| compound | space group | case | functional | remark | formation energy [eV] |
|---|---|---|---|---|---|
| YScAlN3 | C2/m | neutral Sc vacancy (site 1 of 2), 36-atom cell, from the pure elements | MACE-MPA-0 (machine-learned potential) | - | 6.21 |
| InGaP2 | Pm | neutral missing Ga atom (v_Ga) (site 3 of 3), 24-atom supercell, referenced to the pure elements | optB88-vdW | doubtful: it includes the strain energy of another functional's geometry | 3.32 |
| BiSb3Se3Te3 | Cm | neutral Te interstitial (Te_i), 30-atom supercell, referenced to the pure elements | vdW-DF-cx | doubtful: it includes the strain energy of another functional's geometry | 1.99 |
| Sr3Ir2O7 | Ccce | neutral Ir vacancy, 48-atom cell, from the pure elements | PBEsol | - | 1.15 |